At the rVV10 level, a neutral vacancy on the Co sublattice (VCo) in Al5CoNb [P4/mmm] (supercell of 28 atoms) shows a DOS within ~0.4 eV of E_F of 0.531 states/eV per atom.